DFT results

formula, case, method, remark, magnitude of the shear component of the surface stress along the 5.04 Å axis [N/m]
a free-standing (112) film of 8 cation layers cut from tetragonal (P42/nmc) HfO2, "indexed on a 3.6 × 3.6 × 5.2 Å cell, with 1 HF taken up on each face per 36 Å² cell", r2SCAN+rVV10, not checked against measurements; it may have no barrier to the lower form; only metastable, 0.77